DFT results

1. Ba2TiSnO6 [P4/mmm], under +3.6% shear between [001] and [110]: rigid-ion Morse (force field) strain-induced change in total energy 6.070 meV/atom, stress in shear 4.031 GPa
2. CrRuIrGa [R3m], under uniaxial strain of -1% in the [1-100] direction: DFT-PBEsol strain-induced change in total energy 1.506 meV/atom, uniaxial stress (+ tensile, − compressive) -3.647 GPa
3. Ca2Ga2O5 [Ima2], +2% biaxial strain parallel to (001), zero out-of-plane strain: DFT-PBEsol strain-induced change in total energy 9.094 meV/atom, mean in-plane stress (negative in compression) 6.140 GPa
4. Cu2NiSn [P4/mmm], under uniaxial strain of -3% in the [110] direction: r²SCAN+rVV10 (remark: doubtful) strain-induced change in total energy 7.823 meV/atom
5. Hf4Nb4Mo [I4/mmm], -1.2% uniaxial strain along [100]: PET-OMAD-S (machine-learned potential) strain-induced change in total energy 0.788 meV/atom, uniaxial stress (+ tensile, − compressive) -1.052 GPa
6. In2Al4P3Sb3 [P3m1], -3% biaxial strain parallel to (0001), zero out-of-plane strain: PET-MAD-S 1.6 (machine-learned potential) strain-induced change in total energy 21.98 meV/atom, mean in-plane stress (negative in compression) -4.721 GPa
7. Ta3Pb [I-42m], -4.5% biaxial strain in the (110) plane, other dimensions held: SevenNet-l3i5 (machine-learned potential) strain-induced change in total energy 78.48 meV/atom, mean in-plane stress (negative in compression) -15.91 GPa
8. Pb4SnS3Se2 [I4/mmm], -2% uniaxial strain along [110]: N12 strain-induced change in total energy 4.842 meV/atom, uniaxial stress (+ tensile, − compressive) -2.829 GPa
9. Co3CuNi4 [Cm], -1.5% (001) biaxial strain: MACE-MPA-0 (machine-learned potential) strain-induced change in total energy 6.694 meV/atom, mean in-plane stress (negative in compression) -6.651 GPa
10. KVCl6 [F-43m], under uniaxial strain of +1% in the [111] direction: SevenNet-0 (machine-learned potential) strain-induced change in total energy 0.083 meV/atom, uniaxial stress (+ tensile, − compressive) 0.087 GPa
11. α-quartz GeO2 [P3121], -1% uniaxial strain along [0001]: DFT-PBEsol strain-induced change in total energy 0.406 meV/atom, uniaxial stress (+ tensile, − compressive) -0.909 GPa
12. V4TiC5 [R-3m], +1% (0001) biaxial strain: PET-OMAD-S (machine-learned potential) strain-induced change in total energy 2.756 meV/atom, mean in-plane stress (negative in compression) 4.948 GPa
13. L12 PtNi3, +2% biaxial strain parallel to (111), zero out-of-plane strain: MACE-MPA-0 (machine-learned potential) strain-induced change in total energy 14.11 meV/atom, mean in-plane stress (negative in compression) 8.750 GPa
14. ilmenite-type MnGeO3 [R-3], -0.5% biaxial strain in the (0001) plane: rigid-ion Morse (force field) strain-induced change in total energy 0.710 meV/atom, mean in-plane stress (negative in compression) -2.172 GPa
15. Zr2NiSbP [P63/mmc], +1.2% (0001) biaxial strain: MACE-MPA-0 (machine-learned potential) strain-induced change in total energy 3.248 meV/atom, mean in-plane stress (negative in compression) 2.320 GPa
16. cubic potassium hexachlorostannate(IV), +2% (001) biaxial strain: DFT-PBEsol strain-induced change in total energy 0.785 meV/atom, mean in-plane stress (negative in compression) 0.375 GPa
17. PdPtCu2O4 [P2/m], under uniaxial strain of -3% in the [001] direction: DFT (LDA) (remark: doubtful) strain-induced change in total energy 9.593 meV/atom
18. stannite CZGSe, under uniaxial strain of +3% in the [110] direction: PET-OMAD-S (machine-learned potential) strain-induced change in total energy 4.249 meV/atom, uniaxial stress (+ tensile, − compressive) 2.150 GPa
19. Ba5SrTi4O14 [Amm2], under uniaxial strain of -0.5% in the [001] direction: rigid-ion Morse (force field) strain-induced change in total energy 0.139 meV/atom, uniaxial stress (+ tensile, − compressive) -0.662 GPa
20. 2H-BaNiO3 [P63/mmc], +2% biaxial strain in the (0001) plane, other dimensions held: DFT-r2SCAN (remark: doubtful: two programs disagree under PBEsol) strain-induced change in total energy 6.533 meV/atom
21. Na2ZrSeO6 [R-3], +1% biaxial strain in the (0001) plane: PET-OMat-S (machine-learned potential) strain-induced change in total energy 1.931 meV/atom, mean in-plane stress (negative in compression) 2.704 GPa
22. Hf3Br2Cl4 [P3m1], -2.25% (0001) biaxial strain: HSE06+D3 (remark: doubtful: two programs disagree under rev-vdW-DF2) strain-induced change in total energy 13.79 meV/atom
23. NiAs-type AlAs [P63/mmc], -2% biaxial strain in the (0001) plane: mBEEF (remark: doubtful) strain-induced change in total energy 9.188 meV/atom
24. In2Al4AsPSb4 [Cm], +3.38% shear strain between [001] and [010]: DFT-PBEsol (remark: doubtful: the k-mesh, or the interpolation on it, may be too coarse) strain-induced change in total energy 2.293 meV/atom, stress in shear 0.850 GPa
25. Sr3Sb2O8 [R-3m], -2% (0001) biaxial strain: DFT-r2SCAN strain-induced change in total energy 5.477 meV/atom, mean in-plane stress (negative in compression) -2.674 GPa
26. Hf6NiGa2 [P-62m], under uniaxial strain of -1.5% in the [0001] direction: DFT-r2SCAN (remark: doubtful) strain-induced change in total energy 2.516 meV/atom
27. Cd6MgZnS6Se2 [Fmm2], +3.6% biaxial strain in the (010) plane: PET-MAD-S 1.6 (machine-learned potential) strain-induced change in total energy 18.30 meV/atom, mean in-plane stress (negative in compression) 3.252 GPa
28. Ti3Se5 [C2/c], under uniaxial strain of +1.2% in the [010] direction: PET-OMat-S (machine-learned potential) strain-induced change in total energy 0.867 meV/atom, uniaxial stress (+ tensile, − compressive) 1.141 GPa
29. tetragonal BaTiO3 [P4mm], -2.4% uniaxial strain along [110]: CHGNet 0.3.0 (machine-learned potential) strain-induced change in total energy 5.042 meV/atom, uniaxial stress (+ tensile, − compressive) -4.704 GPa
30. Y5Cu4Ga [P4/mmm], +1.2% uniaxial strain along [001]: DFT-PBEsol (remark: doubtful) strain-induced change in total energy 0.957 meV/atom
31. UAu2 [Cmmm], +3% (001) biaxial strain: SevenNet-l3i5 (machine-learned potential) strain-induced change in total energy 23.38 meV/atom, mean in-plane stress (negative in compression) 5.412 GPa
32. Ir3Co4 [R3m], under uniaxial strain of +1% in the [1-100] direction: PET-OMat-S (machine-learned potential) strain-induced change in total energy 1.538 meV/atom, uniaxial stress (+ tensile, − compressive) 3.764 GPa